{"compound": "hydroxylated monoclinic ZrO2(-111), with 4.5 bridging OH per nm²", "system": "Cl atom (bonded to Hf, and to Zr of the surface; one of 2 alike) of intact adsorbed HfCl4, coverage 0.75 per nm²", "method": "PBEsol ΔSCF on r2SCAN+rVV10 geometries", "remark": "its lab check passed, but had no case like this; a bond of the surface opens", "Cl 2p3/2 core-level binding energy (CLBE, from the surface's pre-adsorption vacuum level, aligned to one measured peak) [eV]": 203.56}
{"compound": "bare RuAl (110) substrate", "system": "Cl atom (bonded to Al, and to Ru of the surface; one of 2 alike) of intact adsorbed AlCl3, coverage 1.00 per nm²", "method": "RPBE ΔSCF on r2SCAN+rVV10 geometries", "remark": "its lab check passed, but had no case like this; at best metastable, as a reacted form is lower", "BE(Cl 2p3/2) relative to the Fermi edge with single-line experimental calibration [eV]": 198.89}
{"compound": "bare Ru(0001)", "system": "Cl atom (bonded to Ta) of intact adsorbed TaCl5, coverage 0.99 per nm²", "method": "PBEsol ΔSCF on r2SCAN+rVV10 geometries", "remark": "its lab check passed, but had no case like this; a charge-transfer final state, so the main line may lie higher", "BE(Cl 2p3/2) relative to the Fermi edge with single-line experimental calibration [eV]": 197.82}
{"compound": "hydroxylated α-Al2O3(0001), with 15.3 bridging OH per nm²", "system": "Cl atom (in Cl5Si2; bonded to Si; accepting an H bond from O; Cl-Si 2.10 Å; one of 2 alike) of the adsorbed product of the step O-H* + Si2Cl6 → O-Si(SiCl3)Cl2* + HCl (SiCl3 = trichlorosilyl), coverage 0.73 per nm²", "method": "r2SCAN ΔSCF on r2SCAN+rVV10 geometries", "remark": "its lab check passed, but had no case like this; the product may have lower forms", "Cl 2p3/2 core-level binding energy (CLBE, from the surface's pre-adsorption vacuum level, aligned to one measured peak) [eV]": 203.34}
{"compound": "(2×2) phase of fcc-site O on Ir(111) at 1/4 ML coverage", "system": "Cl atom (bonded to Si) of intact adsorbed SiHCl3, coverage 0.98 per nm²", "method": "RPBE ΔSCF on r2SCAN+rVV10 geometries", "remark": "its lab check passed, but had no case like this; partly dissociated, with a bond stretched by over 18%; at best metastable, as a reacted form is lower", "BE(Cl 2p3/2) relative to the Fermi edge with single-line experimental calibration [eV]": 197.92}
{"compound": "bare NiSi (010) substrate (Pnma axes, b < a, c)", "system": "Cl atom (in Cl2Sn; bonded to Sn, and to Ni of the surface) of reacted SnCl4 (split into Cl2Sn (on Ni and Si) and 2 × Cl (on Si)), coverage 0.89 per nm²", "method": "r2SCAN ΔSCF on r2SCAN+rVV10 geometries", "remark": "its lab check passed, but had no case like this; the thin slab distorts; the surface is metastable, as it has a lower form; other products may be lower", "BE(Cl 2p3/2) relative to the Fermi edge with single-line experimental calibration [eV]": 198.01}
{"compound": "Mo(110) (clean surface)", "system": "Cl atom (in Cl3Ta; bonded to Ta) of reacted TaCl5 (split into Cl3Ta (on Mo) and 2 × Cl (on Mo)), coverage 0.89 per nm²", "method": "RPBE ΔSCF on r2SCAN+rVV10 geometries", "remark": "its lab check passed, but had no case like this; other products may be lower; a charge-transfer final state, so the main line may lie higher", "BE(Cl 2p3/2) relative to the Fermi edge with single-line experimental calibration [eV]": 198.68}
{"compound": "amorphous SiO₂ with a surface OH density of 4.1 nm⁻²", "system": "Cl atom (in Cl3Si; bonded to Si; one of 3 alike) of the adsorbed product of the step O-H* + Si(nPr)Cl3 → O-SiCl3* + C3H8, coverage 0.69 per nm²", "method": "PBEsol ΔSCF on r2SCAN+rVV10 geometries", "remark": "its lab check passed, but had no case like this; one small patch, and a learned potential made the glass; the surface is metastable, as it has a lower form; the product may have lower forms", "Cl 2p3/2 core-level binding energy (CLBE, from the surface's pre-adsorption vacuum level, aligned to one measured peak) [eV]": 206.18}
{"compound": "chlorine-terminated silicon (111) with one chlorine atom on each outermost silicon atom", "system": "surface Cl atom (bonded to Al of the adsorbate; 3.0 Å above the adsorbate-free surface's top heavy atom) beside reacted AlMe3 (split into C2H6AlCl (with Cl from the slab, with no bond to the surface) and CH3 (on Si)), coverage 0.87 per nm²", "method": "HSE06 ΔSCF on r2SCAN+rVV10 geometries", "remark": "its lab check passed, but had no case like this; other products may be lower", "Cl 2p3/2 core-level binding energy (CLBE, from the surface's pre-adsorption vacuum level, aligned to one measured peak) [eV]": 204.20}
{"compound": "bare (001) surface of C54-TiSi₂", "system": "Cl atom (bonded to Si, and to Ti of the surface; one of 2 alike) of intact adsorbed SiCl4, coverage 0.64 per nm²", "method": "r2SCAN ΔSCF on r2SCAN+rVV10 geometries", "remark": "its lab check passed, but had no case like this; the thin slab distorts; the surface is metastable, as it has a lower form; at best metastable, as a reacted form is lower", "BE(Cl 2p3/2) relative to the Fermi edge with single-line experimental calibration [eV]": 201.09}
{"compound": "β-Si₃N₄(0001) termination carrying 6.0 OH + 6.0 NH per nm²", "system": "Cl atom (bonded to Hf; accepting an H bond from N, accepting an H bond from O; one of 4 alike) of intact adsorbed HfCl4, coverage 0.67 per nm²", "method": "HSE06 ΔSCF on r2SCAN+rVV10 geometries", "remark": "its lab check passed, but had no case like this; the surface is metastable, as it has a lower form; a bond of the surface opens", "Cl 2p3/2 core-level binding energy (CLBE, from the surface's pre-adsorption vacuum level, aligned to one measured peak) [eV]": 204.38}
{"compound": "NH₂/NH₃-terminated AlN(0001) (3:1, one adsorbate on each top Al atom)", "system": "Cl atom (bonded to B; accepting 2 H bonds from N; one of 3 alike) of intact adsorbed BCl3, coverage 1.00 per nm²", "method": "PBEsol ΔSCF on r2SCAN+rVV10 geometries", "remark": "its lab check passed, but had no case like this; the slab has an unscreened polarization field; the slab's own field lowers the top's lines by roughly 0.55 eV against the substrate's", "Cl 2p3/2 core-level binding energy (CLBE, from the surface's pre-adsorption vacuum level, aligned to one measured peak) [eV]": 203.08}
{"compound": "InGaZnO₄ (amorphous, bare surface)", "system": "Cl atom (bonded to Ga of the surface) of reacted SiHCl3 (split into Cl2HSi (on O and Zn) and Cl (on Ga)), coverage 0.86 per nm²", "method": "PBEsol ΔSCF on r2SCAN+rVV10 geometries", "remark": "its lab check passed, but had no case like this; one small patch, and a learned potential made the glass; other products may be lower", "Cl 2p3/2 core-level binding energy (CLBE, from the surface's pre-adsorption vacuum level, aligned to one measured peak) [eV]": 204.70}
{"compound": "Cu(111) (clean surface)", "system": "Cl atom (in Cl2OP; bonded to P) of reacted POCl3 (split into Cl2OP (on Cu) and Cl (on Cu)), coverage 1.14 per nm²", "method": "r2SCAN ΔSCF on r2SCAN+rVV10 geometries", "remark": "its lab check passed, but had no case like this; other products may be lower", "BE(Cl 2p3/2) relative to the Fermi edge with single-line experimental calibration [eV]": 199.04}
{"compound": "amorphous HfO₂ with a surface OH density of 6.7 nm⁻²", "system": "Cl atom (bonded to Ti; accepting 3 H bonds from O; one of 3 alike) of intact adsorbed TiCl4, coverage 0.84 per nm²", "method": "r2SCAN ΔSCF on r2SCAN+rVV10 geometries", "remark": "its lab check passed, but had no case like this; one small patch, and a learned potential made the glass; a bond of the surface opens", "Cl 2p3/2 core-level binding energy (CLBE, from the surface's pre-adsorption vacuum level, aligned to one measured peak) [eV]": 202.84}